Computed values

| Formula | Method | Remark | Formation energy w.r.t. CH4(g) + H2O(g) + H2(g) [eV] |
|---|---|---|---|
| CCCCO_ads on ruthenium (10-11) | r²SCAN+rVV10//rev-vdW-DF2 | the same calculation in rev-vdW-DF2 missed its lab check | 5.78 |